DFT results

a-TiO2 (4.1 OH/nm²), reaction Ru(tmm)(CO)3 → Ru(tmm)(CO)2* + CO (Ru(tmm)(CO)3 = tricarbonyl(trimethylenemethane)ruthenium) at a full inhibitor layer of 3-hexyne (bound by hexyne + H* → C6H11*; 2.7 per nm²), less one molecule per cell,, 1.46 nm² cell | HSE06-D3(BJ)//r²SCAN+rVV10 (remark: not checked against measurements; an unconfirmed saddle; one patch of a glass that a learned potential made) | ETS relative to the separated reactants: 0.97 eV | activation barrier relative to the adsorbed state: 1.71 eV | shift of the transition-state energy by the inhibitor, inhibited less uninhibited surface, each at its best site: 0.17 eV
amorphous Si3N4 with 4.3 NH2 and 4.3 NH per nm², reaction Ru(dmbd)(CO)3 → RuC9H10O3(NH2)* (in which the surface's Si-N bond parts, with what it took from the surface in brackets; Ru(dmbd)(CO)3 = tricarbonyl(2,3-dimethylbutadiene)ruthenium) at a full inhibitor layer of butanal (bound by butanal → C4H8O*; 0.9 per nm²), 1.16 nm² cell | HSE06-D3(BJ)//r²SCAN+rVV10 (remark: not checked against measurements; its edge-sharing tetrahedra may be unusually reactive; one patch of a glass that a learned potential made; the slab has a lower form) | ETS relative to the separated reactants: 0.50 eV | activation barrier relative to the adsorbed state: 1.37 eV | shift of the transition-state energy by the inhibitor, inhibited less uninhibited surface, each at its best site: -0.40 eV | reaction energy from the separated reactants to the adsorbed products: -0.03 eV
a-Al2O3 (7.2 OH/nm²), reaction WCl5 → WCl4* + Cl*, 1.11 nm² cell | HSE06-D3(BJ)//r²SCAN+rVV10 (remark: r2SCAN+rVV10 missed its lab check on barriers; a higher saddle may lie on the way; an unconfirmed saddle; one patch of a glass that a learned potential made; other bonds change too; the slab has a lower form) | ETS relative to the separated reactants: -2.03 eV
clean TiN(100) surface, reaction [C4H7O]* + Mo(cht)(CO)3 → [C4H7O]Mo(cht)(CO)2* + CO (Mo(cht)(CO)3 = tricarbonyl(cycloheptatriene)molybdenum) at a full inhibitor layer of butanal (bound by butanal → C4H7O* + ½ H2; 5.6 per nm²), less one molecule per cell,, 1.78 nm² cell | r²SCAN+rVV10 (remark: not checked against measurements; a spectator ligand has slipped on or left its metal; from a constrained structure, not a true saddle) | ETS relative to the separated reactants: 1.08 eV | activation barrier relative to the adsorbed state: 1.75 eV